thulium-doped ZrO2, monoclinic P21/c polymorph, 18.8% cation-site substitution, 4.69% of O sites vacant as compensation (σ = 0, single SQS configuration, Zr26Tm6O61) was studied in HSE (remark: not checked against measurements; the monoclinic phase is strongly distorted), where its pseudocubic short-axis length equals 5.202 Å, its intermediate pseudocubic lattice parameter equals 5.206 Å and its max(apc, bpc, cpc) equals 5.337 Å.